1. nitrogen on the oxygen site near the interface of a-Al2O3 on a-InGaZn4O7, 1.0 Å into the amorphous InGaZn4O7 from interface 1, at a site bonded to 1 Al + 2 Ga + 1 Zn: HSE06 (remark: one site in one model; the glass itself may hold the carrier; a nearby site is lower; a lower state of another sort isn't counted; includes a wider rearrangement of the stack; not converged with the cell's size; an unsure charge correction; this method missed its lab check) Et − Ev (+5/+2), a-InGaZn4O7 0.96 eV, separation between the amorphous InGaZn4O7 conduction-band edge and the +5/+2 trap level, EC − Et 1.51 eV, Et − Ev (+5/+2), a-Al2O3 0.79 eV, separation between the amorphous Al2O3 conduction-band edge and the +5/+2 trap level, EC − Et 4.65 eV